First-principles data

Mn₃Fe₃Sn₂ (#187); MACE-MPA-0 (machine-learned potential); formation energy: 0.08 eV per atom